Calculated properties

Crystal  Symmetry  Method  Remark  Result
monoclinic ordered InP$_{0.4}$As$_{0.2}$Sb$_{0.4}$  Cm  DFT-r2SCAN  -  volume 29.8 Å³/atom
IrCoSi2  P21  DFT (LDA)  doubtful: it includes the strain energy of another functional's geometry  formation energy -0.63 eV/atom